First-principles data

Cs2HgF4 (space group I4/mmm), (001) surface, 21.4 Å film | HSE06 | surface energy: 0.1 J/m2
SrZrO3 (space group Pnma), lead-on-zirconium substitution, on 1 of 8 sublattice sites | PBEsol | calculated widest gap near the Fermi level: 2.783 eV | calculated gap between filled and empty levels: 2.783 eV
Ag2CdSiSeTe3 (space group Cm), (010) facet, thickness t = 17.5 Å | HISS+SOC (remark: doubtful: it includes the strain energy of another functional's geometry) | surface energy: 0.4 J/m2
Pt2AgZn2, (100)-oriented slab, thickness ≈ 7 Å, indices referred to the ordered cell, Ni substituted for the outermost Pt | PBEsol | density of states within about 0.2 eV of the Fermi level: 0.441 states/eV per atom
tetrataenite (FeNi), (110) facet, thickness t = 7.0 Å | LDA | density of states within about 0.2 eV of the Fermi level: 1.103 states/eV per atom | spin polarisation near the Fermi level: -64.44 % | largest spin moment on one atom: 2.885 μB
Ru2Ni3Al5 (space group Cmmm) | MACE-MPA-0 (machine-learned potential) | energy of formation: -0.7 eV/atom
Ta2V3Rh (space group P6_3/mmc) | r²SCAN+SOC | density of states within about 0.4 eV of the Fermi level: 0.903 states/eV per atom
TaMo2Se6 (space group Cm), atomically thin sheet, 2 layers thick | r²SCAN+D3(BJ) | work function: 5.5 eV
LiSrMgSiN3 (space group C2/m) | PET-MAD-S 1.6 (machine-learned potential) | shear modulus (Hill average): 75.61 GPa | Young's modulus (Hill average): 183.1 GPa | highest zone-centre vibration of the computed cell: 904.5 cm⁻¹ | Poisson's ratio (Hill average): 0.211 | longitudinal speed of sound in a polycrystal: 7.535 km/s | transverse speed of sound in a polycrystal: 4.562 km/s
Sr2MgCd3Sb2Bi2 (space group Cm) | r2SCAN | density: 6.309 g/cm³ | mean distance to the nearest neighbour: 3.012 Å | lattice constant a: 17.92 Å | lattice constant b: 4.791 Å | lattice constant c: 8.288 Å | β of the conventional cell: 117.5 °
Y3HfNi8 (space group R3m), neutral missing yttrium atom (next to 12 Ni and 4 Y), 36 atoms per supercell | r²SCAN+rVV10 | density of states within about 0.4 eV of the Fermi level: 0.742 states/eV per atom
VPO5 (space group P4/nmm) | TASK | mean electron mass: 2.68 m_e
Fe5As (space group Cmmm), (010) facet, thickness t = 5.9 Å | r2SCAN (remark: doubtful) | surface energy: 2.7 J/m2
Sb3Se4 (space group R-3m), neutral Se vacancy (6-fold site), 49-atom cell | rVV10 | density of states within about 0.4 eV of the Fermi level: 0.308 states/eV per atom
YPtNi (space group P31m), palladium-on-nickel substitution (next to 6 Pt and 3 Y), on 1 of 9 sublattice sites | HSE03 | density of states within about 0.4 eV of the Fermi level: 0.433 states/eV per atom
CaScSe2 (space group P4/nmm), neutral missing selenium atom (next to 5 Ca and 1 Sc), 32-atom supercell, elemental reference states | r2SCAN | defect formation energy: 4.7 eV
GaAl6P3As4 (space group P-1), neutral P-on-As antisite (next to 5 Al and 1 Ga), 28-atom cell | LDA | density of states within about 0.4 eV of the Fermi level: 0.372 states/eV per atom
Mg5Zn (space group P4/mmm), (110) facet, thickness t = 8.9 Å | rev-vdW-DF2 (remark: doubtful: it includes the strain energy of another functional's geometry) | surface energy: 0.7 J/m2
Au12Ag3Ga (space group P4/mmm), neutral missing gold atom (site 5 of 5), 32 atoms per supercell | r2SCAN | mean outward shift of the defect site's first shell of neighbours: -0.095 Å | largest shift of a host atom: 0.475 Å
B2 KF, (110) facet, thickness t = 13.5 Å | HSE06 | surface energy: 0.3 J/m2
RuNi2Al3 (space group P4/mmm), (101) facet, thickness t = 8.4 Å | r2SCAN | surface energy: 2.6 J/m2
AgPbAsS3 (space group P21/c), (001) surface, 10.8 Å film | PBEsol | surface energy: 0.3 J/m2
BaRh2Sn (space group P6_3/mmc) | PBEsol | volume: 25 Å³/atom
ilmenite ZnSnO3, (0001) facet, thickness t = 4.7 Å | r2SCAN | mean distance to the nearest neighbour: 1.930 Å | distance between the film's outermost nuclei: 2.884 Å | shortest distance between two atoms: 1.897 Å
AuCr4GaS8 (space group F-43m), cobalt-on-gold substitution, on 1 of 4 sublattice sites | PBEsol (remark: not the ground state) | lattice constant a: 9.913 Å | mean distance from the doped site to its 4 nearest neighbours: 2.224 Å | change in volume per atom: -1.090 %
Ti4V2C3N3 (space group P3m1), neutral carbon antisite on the nitrogen site (site 2 of 3), 48 atoms per supercell | HSE06 (remark: doubtful: the cells may differ in a second way, such as a distortion that only some of them made, so their differences needn't come from the stated change) | density of states within about 0.4 eV of the Fermi level: 0.316 states/eV per atom
Mg2NiCu (space group Fm-3m), (110) facet, thickness t = 4.3 Å | r²SCAN+rVV10 | density of states within about 0.2 eV of the Fermi level: 0.542 states/eV per atom
UTl3 (space group Pm-3m), yttrium-on-uranium substitution, on 1 of 8 sublattice sites | PBEsol | lattice constant a: 4.657 Å | mean distance from the doped site to its 12 nearest neighbours: 3.301 Å | change in volume per atom: 0.117 %
TiNbRu2 (space group P4/mmm) | r2SCAN | energy of formation: -0.5 eV/atom
IrPdGe2 (space group Pmn21) | r2SCAN | elastic Debye temperature: 348.3 K
KTlCu2Cl4 (space group I222), (100) facet, thickness t = 11.0 Å | PBEsol | electron affinity: 3.5 eV
SnGeBi2Se5 (space group Cm), (010) facet, thickness t = 5.8 Å | optB86b-vdW (remark: doubtful: it includes the strain energy of another functional's geometry) | surface energy: 0.3 J/m2